First-principles data

Formula & Symmetry & Functional & Mean distance d$_{avg}$ of the 5 nearest atoms from the In site [Å] \\
\hline
In$_{6}$Se$_{5}$ & C2/m, no. 12 & DFT (PBEsol) & 2.933 \\
Fe$_{3}$In$_{4}$ & C2/m, no. 12 & DFT (r2SCAN) & 2.751 \\
Ni$_{3}$AgIn$_{2}$Bi & Cm, no. 8 & DFT (r2SCAN) & 2.684 \\
LaY$_{2}$Co$_{4}$In$_{2}$ & C2/m, no. 12 & DFT (r2SCAN) & 2.678 \\
SbInO$_{3}$ & Cm, no. 8 & DFT (r2SCAN) & 2.177 \\